1. Rh4Cu3Ag2 in Imm2: r2SCAN+rVV10 (remark: doubtful: it includes the strain energy of another functional's geometry) energy of mixing from Rh4Cu5 and Rh4Ag5 in the I4/mmm structure 33.67 meV/atom